At the DD-RSH-CAM level, Nb on Al's site in MgAl2O4 spinel in Fd-3m shows a closest niobium–oxygen distance, charge state +2 of 1.96 Å, an off-center displacement of Nb (charge state +2) of 0.00 Å, a closest niobium–oxygen distance, charge state +1 of 2.00 Å, an off-center displacement of Nb (charge state +1) of 0.00 Å, a closest niobium–oxygen distance, charge state 0 of 2.08 Å and an off-center displacement of Nb (charge state 0) of 0.00 Å.